Ni9GeSb2 (space group #123), -1% uniaxial strain along [001] by hybrid DFT (HSE06) => volume 12 Å³/atom
Rh-Co-Ni compound Rh2Co8Ni (space group #12) by PET-OMat-S (machine-learned potential) => volume 12 Å³/atom